1. bare Ir(111), surface Ir atom (bonded to 9 Ir, and to C of the adsorbate; 0.1 Å above the adsorbate-free surface's top heavy atom; one of 2 alike) beside intact adsorbed RuCp2, coverage 0.98 per nm²: r2SCAN ΔSCF on r2SCAN+rVV10 geometries (remark: its lab check passed, but had no case like this; partly dissociated, with a bond stretched by over 18%; at best metastable, as a reacted form is lower) E_B(Ir 4f7/2) (E_F = 0, calibrated to one experimental line) 60.52 eV, Ir 4f7/2 core-level shift with respect to the substrate line -0.29 eV, ΔBE_initial(Ir 4f7/2) vs. substrate peak -0.41 eV, final-state term of ΔE_B(Ir 4f7/2) relative to the substrate peak 0.12 eV